First-principles data

compound & space group & system & method & remark & DOS near E$_{F}$ (about ±0.2 eV) [states/eV per atom] \\
\hline
Hf$_{2}$CuGe & - & (010) film, thickness: approx. 8 Å, indexing: ordered cell, substitution: Au for outermost Cu & WC & - & 0.781 \\
TiNbMo4Ru2 & R-3m & (11-20) surface, 11.0 Å film & DFT-PBEsol & - & 1.037 \\
Hf2Si & P-62m & - & DFT-PBEsol & - & 0.442 \\
ZrNiGe & Pnma, no. 62 & (010) facet, slab thickness = 7.7 Å & DFT (LDA) & - & 0.893 \\
La$_{3}$BiS$_{2}$ & P-3m1, no. 164 & (11-20) facet, slab thickness = 8.6 Å & r2SCAN+SOC & - & 0.612 \\
CoTe & P4/nmm, no. 129 & sheet, 1-layer slab & DFT-HSE06 & - & 0.995 \\
IrRhZnSn & - & (110) film, about 9 Å thick, with Ru for the outermost Ir & DFT-HSE06 & doubtful & 0.331 \\
SrNiCu$_{2}$Ga$_{4}$ & R-3m, no. 166 & (10-10) facet, slab thickness = 3.6 Å & HSE03 & - & 0.359 \\